[r2SCAN+rVV10] F6H8N2Ti (P-3m1): minimum nitrogen–hydrogen bond distance d_min = 1.02 Å, minimum titanium–fluorine bond distance d_min = 1.88 Å
[DFT (r2SCAN)] C3NO3Ti8 (R-3m): minimum titanium–carbon bond distance d_min = 2.07 Å, minimum titanium–nitrogen bond distance d_min = 2.09 Å, minimum titanium–oxygen bond distance d_min = 2.18 Å